Calculated properties

[GGA-PBEsol] K3TiPt2 in P-3m1: net moment = 0.00 μB/atom
[HSE] CsSn2F5 in Imm2: calculated least direct gap = 4.57 eV
[r2SCAN+rVV10] NaLiAg2Te2 in Pmn2_1: density = 5.89 g/cm³, energy above competing phases = 37 meV/atom, cohesive energy = 2.95 eV/atom
[PBEsol, at 300 K with vibrations] HfZr2 in P6/mmm: volume at 300 K with vibrations by PBEsol = 21.98 Å³ per atom
[r2SCAN, from the Fermi surface] ScIrAs in Pnma: mean plasma frequency = 2.74 eV
[r2SCAN+rVV10] Tl2CdInTe5 in Imm2: density = 6.81 g/cm³, energy above competing phases = 60 meV/atom, cohesive energy = 2.68 eV/atom, states at Fermi level = 0.12 per eV per atom
[DD-r2SCANH with spin-orbit coupling] Li2BeSbH in R3m: calculated band gap = 2.22 eV
[r²SCAN] K2SiO3 in Cmcm: density = 2.59 g/cm³, energy above competing phases = 20 meV/atom, cohesive energy = 5.00 eV/atom; vs measured: K2SiO3 (phase not stated): density 2.27 g/cm³
[r2SCAN+D4] Zn2P2S6 (zinc phosphorus trisulfide) in C2/m: density = 3.22 g/cm³, energy above competing phases = 0 meV/atom; vs measured: density 3.18 g/cm³ (monoclinic)
[r²SCAN] Pb(OH)Br (lead hydroxide bromide) in Pnma: volume = 19.3 Å³/atom
[r²SCAN] CaPdGe3 in I4mm: density = 6.11 g/cm³, energy above competing phases = 44 meV/atom, cohesive energy = 4.06 eV/atom, states at Fermi level = 0.33 per eV per atom
[GGA-PBEsol] Li2Sn4Sb3 in R-3m: energy of formation = -0.14 eV/atom
[r²SCAN] Y2PtSe2 in R-3m: electronic permittivity = 9.74
[r²SCAN] TiIrAl in P-62m: net moment = 0.00 μB/atom
[r2SCAN with independent particles and HSE06's gap] LaAgSe2 in P2_1/c, gap: HSE06, wavelength: 589, thickness: 500: electronic permittivity by independent particles = 8.09
[HSE] Sb(TeO3)Br in P3m1: calculated band gap = 3.01 eV
[r2SCAN+rVV10] KHfS2 in R-3m: density = 5.41 g/cm³, energy above competing phases = 22 meV/atom, cohesive energy = 5.16 eV/atom, states at Fermi level = 0.33 per eV per atom
[r2SCAN, of the electrons alone] ThNBr (thorium nitride bromide) in P4/nmm: refractive index = 2.320, birefringence = 0.246
[r²SCAN] K2Al2As2O7 in R-3m: net moment = 0.00 μB/atom
[r2SCAN+rVV10] RbKCeTeO6 in R3: energy of formation = -2.17 eV/atom
[r2SCAN+rVV10] FeIn2GaSe4 in P1: energy of formation = -0.44 eV/atom
[Boltzmann equation in r2SCAN] Sm2SiO4Te in Pbcm, temperature: 300: mean lattice thermal conductivity at 300 K by the Boltzmann equation in r2SCAN = 2.66 W/(m K), lattice thermal conductivity in r2SCAN at 300 K in the worst direction = 1.99 W/(m K), ratio of the lattice thermal conductivity in r2SCAN at 300 K in the best direction to that in the worst = 1.7, mean width of the phonons, as a share of their frequency, in r2SCAN at 300 K = 1.7 %, share of the lattice thermal conductivity that is tunnelling between modes at 300 K by the Boltzmann equation in r2SCAN = 9 %
[r2SCAN+rVV10] ScNbN2 in P6_3/mmc: volume = 10.7 Å³/atom
[r2SCAN, harmonic] HfVGe in I4/mmm, element: Ge: lowest optical phonon at Γ (negative if imaginary) by r2SCAN = 103 cm⁻¹, highest phonon at Γ without the LO shift by r2SCAN = 294 cm⁻¹, lowest phonon among the waves that double the cell (negative if imaginary) by r2SCAN = 47 cm⁻¹, most imaginary phonon (negative, or 0 if there is none) by r2SCAN = 0 cm⁻¹, top of the phonon spectrum by r2SCAN = 306 cm⁻¹, mean phonon frequency by r2SCAN = 192 cm⁻¹